Calculated properties

According to r2SCAN+rVV10, half-Heusler YNiBi(100) (without spin polarization) has an electron work function of 3.4 eV.
According to DFT (r2SCAN), the (11-24) facet of hexagonal MnGe (manganese monogermanide) in P6<sub>3</sub>/mmc has an electron work function of 4.4 eV.
At the DFT (r2SCAN) level, the (102) surface of V8MoCr2 in C2/m shows an electron work function of 3.7 eV.
According to DFT (r2SCAN), orthorhombic LaAl(100) in Cmcm has an electron work function of 2.3 eV.
According to DFT (r2SCAN), the (311) surface of Fe3Co in P4/mmm has an electron work function of 4.2 eV.
According to DFT (r2SCAN), orthorhombic HfNb<sub>2</sub>Mo(110) in Immm has an electron work function of 3.9 eV.
According to DFT (r2SCAN), monoclinic Ti<sub>3</sub>S<sub>4</sub>(20-1) in C2/m has an electron work function of 4.2 eV.
According to DFT (r2SCAN), orthorhombic Pt<sub>2</sub>HfSi(131) in Cmcm has an electron work function of 4.4 eV.
According to DFT (r2SCAN), cubic CsCrN<sub>2</sub>(331) in Fd-3m has an electron work function of 2.0 eV.
According to DFT (r2SCAN), the (310) surface of TiBe in Pm-3m has an electron work function of 3.9 eV.
According to DFT (r2SCAN), the (11-20) surface of C36 HfZn2 in P63/mmc has an electron work function of 4.4 eV.
At the DFT (r2SCAN) level, rhombohedral Li<sub>6</sub>CuGa<sub>2</sub>(10-14) in R-3m shows an electron work function of 2.9 eV.
At the DFT (r2SCAN) level, C14 TiZn<sub>2</sub>(10-10) shows an electron work function of 4.4 eV.
At the DFT (r2SCAN) level, trigonal Sr<sub>2</sub>In<sub>7</sub>(11-21) in P-3m1 shows an electron work function of 3.7 eV.
At the DFT (r2SCAN) level, the (100) surface of Y3Ag in Pnma shows an electron work function of 3.1 eV.
According to DFT (r2SCAN), the (0001) surface of Fe5Si3 in P63/mcm has an electron work function of 4.0 eV.